Formula  System  Theory  Remark  Result
methylated amorphous SiO2 as a model for SiOCH, with 2.8 Si–CH3 nm⁻² and 1.4 OH nm⁻²  reaction O-H* + MoO2Cl2 → O-MoO2Cl* + HCl at a full inhibitor layer of (dimethylamino)trimethylsilane (bound by SiMe3(NMe2) + H* → SiC3H9* + C2H7N; 0.7 per nm²), simulation cell cross-section 1.45 nm²  HSE06-D3(BJ)//r2SCAN+rVV10  not checked against measurements; one patch of a glass that a learned potential made; the slab may have a lower form  energy of the transition state with respect to the separated reactants 0.54 eV; transition-state energy relative to the adsorbed state 1.20 eV; ΔE_rxn (separated reactants → adsorbed products) -0.08 eV; reaction energy including product desorption, relative to the separated reactants 0.20 eV
bixbyite indium oxide  substitutional iridium impurity at the indium site (Ir_In), substitutional site 8a, coordination number 6 with O ligands, mean bond length at the site 2.18 Å  r2SCAN with HSE06 band edges  a lower state may be missing; spin-orbit coupling matters here, and is left out; less sure for a partly filled d or f shell; the host's gap may be too narrow  (2+/3+) thermodynamic transition level above the valence band edge 0.64 eV; (2+/3+) thermodynamic transition level below the conduction band edge 1.96 eV; (1+/2+) thermodynamic transition level above the valence band edge 1.34 eV; (1+/2+) thermodynamic transition level below the conduction band edge 1.26 eV; (0/1+) thermodynamic transition level above the valence band edge 2.22 eV; (0/1+) thermodynamic transition level below the conduction band edge 0.39 eV